Simulation summary

Crystal & Space group & Theory & Result \\
\hline
BiBSe$_{3}$O$_{9}$ & P2$_{1}$/c & r²SCAN shifted to the HSE06 gap with spin–orbit coupling & refractive index at 589 nm (nearly perpendicular to the bc plane) 2.02; refractive index at 589 nm (at 5° from c) 2.08; refractive index at 589 nm (along b) 2.10 \\
C14H13N3O4S2 & P-1 & r²SCAN+rVV10 shifted to the HSE06 gap & refractive index at 589 nm (at 11° from a) 1.61; refractive index at 589 nm (along c) 1.96; refractive index at 589 nm (at 25° from b) 2.41 \\